{"compound": "the aqueous cleavage of the Si-O bond of Si(OH)3-OPO(OH)2 (a cluster model of phosphosilicate glass) by H3PO4", "system": "3 further explicit waters, etchant at 1 mol/L, an alternative to the lowest path found, associative path", "method": "ωB97M-V/SMD//B3LYP-D4", "remark": "this method missed its lab check", "overall free-energy barrier ΔG‡ (25 °C, largest climb from the reactants or any earlier minimum) [kJ mol⁻¹]": 37.2}
{"compound": "splitting of the Zr–N bond of Zr(OH)3-NH2 (a molecular model of the oxidised surface of zirconium nitride) on reaction with H3PO4 in water", "system": "3 further explicit waters, etchant at 1 mol/L, a second alternative to the lowest path found, a path on which the metal first binds the new group", "method": "ωB97M-V/C-PCM//B3LYP-D4", "remark": "this method missed its lab check; rough, as a constrained structure stands in for a saddle; the metal has fewer neighbors than in many solids, so may react far more easily than its film; the metal may hold too few waters; ωB97M-V's barriers on metals are below measured ones", "overall free-energy barrier ΔG‡ (25 °C, largest climb from the reactants or any earlier minimum) [kJ mol⁻¹]": 100.5}
{"compound": "Si–Si bond oxidation by H2O2 in the presence of HCl in water (SiH(SiH3)2-SiH3 cluster model of Si)", "system": "3 extra waters included explicitly, relative to the preassociated etchant at 1 M, single-step oxidation path", "method": "ωB97M-V/C-PCM//B3LYP-D4", "remark": "this method missed its lab check", "overall free-energy barrier ΔG‡ (25 °C, largest climb from the reactants or any earlier minimum) [kJ mol⁻¹]": 142.0, "log10 of the reaction rate per bond in 1/s from the Eyring equation at 25 °C with the preassociated etchant complex at 1 M": -12.1}
{"compound": "the aqueous cleavage of the Si-H bond of SiF3-H by F⁻", "system": "3 further explicit waters, etchant at 1 mol/L, associative path", "method": "PBE0-D3(BJ)/SMD//B3LYP-D4", "remark": "this method missed its lab check", "overall free-energy barrier ΔG‡ (25 °C, largest climb from the reactants or any earlier minimum) [kJ mol⁻¹]": 66.2, "decadic logarithm of the Eyring–Polanyi rate per bond in s⁻¹ at 25 °C with etchant at 1 mol dm⁻³": 1.2}
{"compound": "aqueous cleavage of the Si-N bond of Si(OH)3-NHSiH3 (a cluster model of silicon nitride) by H2O2 (keeping its O-O bond)", "system": "plus 3 explicit H2O, etchant conc. 1 M, proceeding associatively", "method": "LC-ωPBE-D3(BJ)/SMD//B3LYP-D4", "remark": "this method missed its lab check; ωB97M-V's Si-N barriers are far below those from measured etch rates", "overall free-energy barrier ΔG‡ (25 °C, largest climb from the reactants or any earlier minimum) [kJ mol⁻¹]": 89.3, "decadic logarithm of the Eyring–Polanyi rate per bond in s⁻¹ at 25 °C with etchant at 1 mol dm⁻³": -2.8}
{"compound": "the aqueous cleavage of the Si-N bond of Si(NH2)3-NHSiH3 (a cluster model of silicon nitride) by water (helped by H3PO4)", "system": "3 further explicit waters, etchant at 1 mol/L, an alternative to the lowest path found, associative path", "method": "ωB97M-V/C-PCM//B3LYP-D4", "remark": "this method missed its lab check; ωB97M-V's Si-N barriers are far below those from measured etch rates", "overall free-energy barrier ΔG‡ (25 °C, largest climb from the reactants or any earlier minimum) [kJ mol⁻¹]": 83.2}
{"compound": "aqueous cleavage of the Si-O bond of Si(OSi(OH)3)2(OH)-OSi(OH)3 (a cluster model of SiO2) by F⁻", "system": "plus 3 explicit H2O, etchant conc. 1 M, proceeding associatively", "method": "ωB97M-V/SMD//B3LYP-D4", "remark": "this method missed its lab check", "overall free-energy barrier ΔG‡ (25 °C, largest climb from the reactants or any earlier minimum) [kJ mol⁻¹]": 57.6, "decadic logarithm of the Eyring–Polanyi rate per bond in s⁻¹ at 25 °C with etchant at 1 mol dm⁻³": 2.7, "per-bond log_10(k_TST/L mol⁻¹ s⁻¹) at 25 °C in the dilute limit": 3.7}
{"compound": "H3O⁺-assisted Si–N scission of Si(OSiH3)(NH2)2-NHSiH3 (SiON cluster model) by HF in water", "system": "extra explicit H2O: 3, etchant: 1 mol/L, preassociated, mechanism: associative, path: alternative to lowest found", "method": "r2SCAN-D4/SMD//B3LYP-D4", "remark": "this method missed its lab check; ωB97M-V's Si-N barriers are far below those from measured etch rates", "overall free-energy barrier ΔG‡ (25 °C, largest climb from the reactants or any earlier minimum) [kJ mol⁻¹]": 23.8}
{"compound": "the aqueous oxidation of the Si-C bond of Si(OSiH3)3-CH3 (a cluster model of a low-k organosilicate) by H2SO5", "system": "3 further explicit waters, etchant at 1 mol/L, its parts already together, an alternative to the lowest path found, one-step oxidation", "method": "r2SCAN-D4/SMD//B3LYP-D4", "remark": "this method missed its lab check", "overall free-energy barrier ΔG‡ (25 °C, largest climb from the reactants or any earlier minimum) [kJ mol⁻¹]": 130.3}
{"compound": "Ge–F bond-breaking reaction of Ge(OH)3-F with water in the aqueous phase", "system": "3 additional explicit water molecules, pure water, associative mechanism", "method": "LC-ωPBE-D3(BJ)/SMD//B3LYP-D4", "remark": "this method missed its lab check", "overall free-energy barrier ΔG‡ (25 °C, largest climb from the reactants or any earlier minimum) [kJ mol⁻¹]": 41.8, "log10 of the Eyring rate constant per bond (s⁻¹) in pure water at 25 °C": 5.5}
{"compound": "Si-Si oxidation in the SiH2F-SiH3 silicon cluster model by H2O2(aq)", "system": "3 extra explicit H2O, [etchant] = 1 M, multistep oxidation pathway", "method": "r2SCAN-D4/SMD//B3LYP-D4", "remark": "this method missed its lab check", "overall free-energy barrier ΔG‡ (25 °C, largest climb from the reactants or any earlier minimum) [kJ mol⁻¹]": 38.5, "decadic logarithm of the Eyring–Polanyi rate per bond in s⁻¹ at 25 °C with etchant at 1 mol dm⁻³": 6.0}
{"compound": "Si–Si bond cleavage by water in the Si cluster model Si(SiH3)2(OH)-SiH3 in the aqueous phase", "system": "1 further explicit water, in pure water, direct path with no adduct", "method": "DLPNO-CCSD(T)/CBS//B3LYP-D4 plus ωB97M-V/SMD solvation", "remark": "this method missed its lab check", "overall free-energy barrier ΔG‡ (25 °C, largest climb from the reactants or any earlier minimum) [kJ mol⁻¹]": 145.7, "log10 of the Eyring rate constant per bond (s⁻¹) in pure water at 25 °C": -12.7}
{"compound": "aqueous cleavage of the Ti-N bond of Ti(NH2)3-NHTi(NH2)3 (a cluster model of a nitrogen-rich nitride of Ti) by H2O2 (keeping its O-O bond)", "system": "with 3 extra explicit water molecules and 1 M etchant, route where the new group first attaches to the metal", "method": "ωB97M-V/C-PCM//B3LYP-D4", "remark": "this method missed its lab check; another path, with a much lower barrier, may be taken instead; the metal has fewer neighbors than in many solids, so may react far more easily than its film; the metal may hold too few waters; ωB97M-V's barriers on metals are below measured ones; forms with a further bridge, which can be much lower, were left out", "overall free-energy barrier ΔG‡ (25 °C, largest climb from the reactants or any earlier minimum) [kJ mol⁻¹]": 38.4, "decadic logarithm of the Eyring–Polanyi rate per bond in s⁻¹ at 25 °C with etchant at 1 mol dm⁻³": 6.1}
{"compound": "aqueous oxidation of the Si-Si bond of SiH2(OH)-SiH2BH3⁻ (a cluster model of boron-doped silicon) by peracetic acid", "system": "3 extra explicit H2O, [etchant] = 1 M, one-step oxidation, not the lowest path found", "method": "ωB97M-V/C-PCM//B3LYP-D4", "remark": "this method missed its lab check", "overall free-energy barrier ΔG‡ (25 °C, largest climb from the reactants or any earlier minimum) [kJ mol⁻¹]": 103.7}
{"compound": "the aqueous cleavage of the Si-Sb bond of SiH2(OH)-SbH2 (a cluster model of antimony-doped silicon) by water", "system": "3 further explicit waters, in pure water, direct path with no adduct", "method": "LC-ωPBE-D3(BJ)/SMD//B3LYP-D4", "remark": "this method missed its lab check", "overall free-energy barrier ΔG‡ (25 °C, largest climb from the reactants or any earlier minimum) [kJ mol⁻¹]": 66.2, "log10 of the Eyring rate constant per bond (s⁻¹) in pure water at 25 °C": 1.2}
{"compound": "HF-mediated Si–O bond scission in the SiO2 model cluster SiF3-OSi(OSiH3)3 in water", "system": "plus 3 explicit H2O, etchant conc. 1 M, proceeding associatively", "method": "LC-ωPBE-D3(BJ)/SMD//B3LYP-D4", "remark": "this method missed its lab check", "overall free-energy barrier ΔG‡ (25 °C, largest climb from the reactants or any earlier minimum) [kJ mol⁻¹]": 34.4, "decadic logarithm of the Eyring–Polanyi rate per bond in s⁻¹ at 25 °C with etchant at 1 mol dm⁻³": 6.8}
{"compound": "aqueous oxidation of the Si-Si bond of SiF-Si across the dimer of a nine-atom cage cut from Si(100) and capped with H (a cluster model of silicon) by H2O2", "system": "3 extra explicit H2O, [etchant] = 1 M, multistep oxidation pathway", "method": "PBE0-D3(BJ)/SMD//B3LYP-D4", "remark": "this method missed its lab check", "overall free-energy barrier ΔG‡ (25 °C, largest climb from the reactants or any earlier minimum) [kJ mol⁻¹]": 71.6, "decadic logarithm of the Eyring–Polanyi rate per bond in s⁻¹ at 25 °C with etchant at 1 mol dm⁻³": 0.3}
{"compound": "the aqueous cleavage of the Ge-Ge bond of GeH2F-GeH3 (a cluster model of germanium) by HF2⁻", "system": "3 further explicit waters, etchant at 1 mol/L, associative path", "method": "PBE0-D3(BJ)/SMD//B3LYP-D4", "remark": "this method missed its lab check; ωB97M-V's barriers for Ge and SiGe are far above those from measured etch rates", "overall free-energy barrier ΔG‡ (25 °C, largest climb from the reactants or any earlier minimum) [kJ mol⁻¹]": 135.4, "decadic logarithm of the Eyring–Polanyi rate per bond in s⁻¹ at 25 °C with etchant at 1 mol dm⁻³": -10.9}
{"compound": "Ge–Cl bond-breaking reaction between the F⁻ anion and Ge(OH)3-Cl with water as solvent", "system": "plus 3 explicit H2O, etchant conc. 1 M, proceeding associatively", "method": "PBE0-D3(BJ)/SMD//B3LYP-D4", "remark": "this method missed its lab check", "overall free-energy barrier ΔG‡ (25 °C, largest climb from the reactants or any earlier minimum) [kJ mol⁻¹]": 23.9, "decadic logarithm of the Eyring–Polanyi rate per bond in s⁻¹ at 25 °C with etchant at 1 mol dm⁻³": 8.6}
{"compound": "aqueous GeH(GeH3)(OH)–H + F⁻ reaction (Ge–H scission, cluster model of germanium)", "system": "plus 3 explicit H2O, etchant conc. 1 M, proceeding associatively", "method": "ωB97M-V/SMD//B3LYP-D4", "remark": "this method missed its lab check; rough, as its top isn't a saddle; ωB97M-V's barriers for Ge and SiGe are far above those from measured etch rates", "overall free-energy barrier ΔG‡ (25 °C, largest climb from the reactants or any earlier minimum) [kJ mol⁻¹]": 145.8, "decadic logarithm of the Eyring–Polanyi rate per bond in s⁻¹ at 25 °C with etchant at 1 mol dm⁻³": -12.7, "per-bond log_10(k_TST/L mol⁻¹ s⁻¹) at 25 °C in the dilute limit": -12.7}
{"compound": "aqueous cleavage of the Si-Cl bond of Si(OSiH3)(OH)2-Cl (a cluster model of SiO2 with leftover Cl) by HF", "system": "plus 3 explicit H2O, etchant conc. 1 M, proceeding associatively", "method": "LC-ωPBE-D3(BJ)/SMD//B3LYP-D4", "remark": "this method missed its lab check", "overall free-energy barrier ΔG‡ (25 °C, largest climb from the reactants or any earlier minimum) [kJ mol⁻¹]": 45.2, "decadic logarithm of the Eyring–Polanyi rate per bond in s⁻¹ at 25 °C with etchant at 1 mol dm⁻³": 4.9}
{"compound": "the aqueous cleavage of the Si-O bond of SiF3-OSi(OH)2F (a cluster model of SiO2) by water (helped by H3PO4)", "system": "3 further explicit waters, etchant at 1 mol/L, an alternative to the lowest path found, associative path", "method": "r2SCAN-D4/SMD//B3LYP-D4", "remark": "this method missed its lab check; rough, as a constrained structure stands in for a saddle", "overall free-energy barrier ΔG‡ (25 °C, largest climb from the reactants or any earlier minimum) [kJ mol⁻¹]": 35.9}
{"compound": "the aqueous cleavage of the In-N bond of In(OH)2(H2O)-NH2 (a cluster model of InN) by H3PO4", "system": "3 further explicit waters, etchant at 1 mol/L, a path on which the metal first binds the new group", "method": "r2SCAN-D4/SMD//B3LYP-D4", "remark": "this method missed its lab check; the metal has fewer neighbors than in many solids, so may react far more easily than its film; the metal may hold too few waters; ωB97M-V's barriers on metals are below measured ones", "overall free-energy barrier ΔG‡ (25 °C, largest climb from the reactants or any earlier minimum) [kJ mol⁻¹]": 61.9, "decadic logarithm of the Eyring–Polanyi rate per bond in s⁻¹ at 25 °C with etchant at 1 mol dm⁻³": 2.0}
{"compound": "aqueous cleavage of the Si-Si bond of Si(OH)-Si under the dimer of a nine-atom cage cut from Si(100) and capped with H (a cluster model of silicon) by water", "system": "3 additional explicit water molecules, pure water, direct pathway without an adduct", "method": "PBE0-D3(BJ)/SMD//B3LYP-D4", "remark": "this method missed its lab check", "overall free-energy barrier ΔG‡ (25 °C, largest climb from the reactants or any earlier minimum) [kJ mol⁻¹]": 90.3, "log10 of the Eyring rate constant per bond (s⁻¹) in pure water at 25 °C": -3.0}
{"compound": "aqueous cleavage of the B-N bond of B(OH)2-NHB(NH2)2 (a cluster model of boron nitride) by H3PO4", "system": "plus 3 explicit H2O, etchant conc. 1 M, proceeding associatively", "method": "r2SCAN-D4/SMD//B3LYP-D4", "remark": "this method missed its lab check", "overall free-energy barrier ΔG‡ (25 °C, largest climb from the reactants or any earlier minimum) [kJ mol⁻¹]": 36.9, "decadic logarithm of the Eyring–Polanyi rate per bond in s⁻¹ at 25 °C with etchant at 1 mol dm⁻³": 6.3}
{"compound": "bond-breaking attack of HF with HOAc on the Si–Si bond of the Si model cluster Si(SiH3)F2-SiH3 in water", "system": "extra explicit H2O: 3, etchant: 1 mol/L, preassociated, mechanism: associative, path: alternative to lowest found", "method": "LC-ωPBE-D3(BJ)/SMD//B3LYP-D4", "remark": "this method missed its lab check", "overall free-energy barrier ΔG‡ (25 °C, largest climb from the reactants or any earlier minimum) [kJ mol⁻¹]": 92.2}
{"compound": "Sn–O bond cleavage in Sn(OH)3-OSn(OH)3 (a cluster model of SnO2) by HF2⁻ in aqueous solution", "system": "no further explicit waters, etchant at 1 mol/L, a path on which the metal first binds the new group", "method": "ωB97M-V/SMD//B3LYP-D4", "remark": "this method missed its lab check; the metal has fewer neighbors than in many solids, so may react far more easily than its film; the metal may hold too few waters; with so few waters the separated reactants lie too high, so the etchant seems too reactive; ωB97M-V's barriers on metals are below measured ones; forms with a further bridge, which can be much lower, were left out", "Gibbs free energy barrier at 25 °C (largest rise from the reactants or any preceding minimum, including off-path minima) [kJ mol⁻¹]": 110.3, "decadic logarithm of the Eyring–Polanyi rate per bond in s⁻¹ at 25 °C with etchant at 1 mol dm⁻³": -6.5}
{"compound": "solution-phase oxidation by HO2⁻ of the Si–Ge linkage in SiH3–GeH3 (a cluster mimicking SiGe, with water as solvent)", "system": "3 extra explicit H2O, [etchant] = 1 M, multistep oxidation pathway", "method": "ωB97M-V/SMD//B3LYP-D4", "remark": "this method missed its lab check; ωB97M-V's barriers for Ge and SiGe are far above those from measured etch rates", "overall free-energy barrier ΔG‡ (25 °C, largest climb from the reactants or any earlier minimum) [kJ mol⁻¹]": 48.5, "decadic logarithm of the Eyring–Polanyi rate per bond in s⁻¹ at 25 °C with etchant at 1 mol dm⁻³": 4.3, "per-bond log_10(k_TST/L mol⁻¹ s⁻¹) at 25 °C in the dilute limit": 4.3}
{"compound": "Ge–Si bond cleavage in Ge(SiH3)F2-SiH3 (a cluster model of SiGe) by HF2⁻ in aqueous solution", "system": "plus 3 explicit H2O, etchant conc. 1 M, proceeding associatively", "method": "PBE0-D3(BJ)/SMD//B3LYP-D4", "remark": "this method missed its lab check; B3LYP-D4 and ωB97M-V disagree, so the saddle may be misplaced; ωB97M-V's barriers for Ge and SiGe are far above those from measured etch rates", "overall free-energy barrier ΔG‡ (25 °C, largest climb from the reactants or any earlier minimum) [kJ mol⁻¹]": 146.4, "decadic logarithm of the Eyring–Polanyi rate per bond in s⁻¹ at 25 °C with etchant at 1 mol dm⁻³": -12.9}
{"compound": "Si–Sn bond cleavage in SiH2(OH)-SnH3 (a cluster model of SiGeSn) by OH⁻ in aqueous solution", "system": "explicit solvation by 3 further H2O, 1 mol dm⁻³ etchant, direct mechanism involving no adduct, as an alternative to the lowest route found", "method": "DLPNO-CCSD(T)/CBS//B3LYP-D4 plus ωB97M-V/SMD solvation", "remark": "this method missed its lab check", "overall free-energy barrier ΔG‡ (25 °C, largest climb from the reactants or any earlier minimum) [kJ mol⁻¹]": 65.4}
{"compound": "In–N bond cleavage in In(OH)2(H2O)-NHIn(OH)2(H2O) (a cluster model of InN) by OH⁻ in aqueous solution", "system": "explicit solvation by 3 extra waters, 1 molar etchant, hydrolytic mechanism", "method": "r2SCAN-D4/SMD//B3LYP-D4", "remark": "this method missed its lab check; the metal has fewer neighbors than in many solids, so may react far more easily than its film; the metal may hold too few waters; ωB97M-V's barriers on metals are below measured ones; forms with a further bridge, which can be much lower, were left out", "overall free-energy barrier ΔG‡ (25 °C, largest climb from the reactants or any earlier minimum) [kJ mol⁻¹]": 54.2, "decadic logarithm of the Eyring–Polanyi rate per bond in s⁻¹ at 25 °C with etchant at 1 mol dm⁻³": 3.3}
{"compound": "aqueous cleavage of the Zn-O bond of Zn(OH)(H2O)2-OIn(OH)2(H2O) (a cluster model of an oxide of In, Ga, Zn or Sn, such as IGZO or ITO) by oxalic acid", "system": "3 additional explicit waters, etchant concentration 1 mol L⁻¹, via initial coordination of the entering ligand to the metal, not the lowest route located", "method": "ωB97M-V/C-PCM//B3LYP-D4", "remark": "this method missed its lab check; the vibrations don't confirm a saddle; the metal has fewer neighbors than in many solids, so may react far more easily than its film; the metal may hold too few waters; ωB97M-V's barriers on metals are below measured ones; forms with a further bridge, which can be much lower, were left out", "overall free-energy barrier ΔG‡ (25 °C, largest climb from the reactants or any earlier minimum) [kJ mol⁻¹]": 60.6}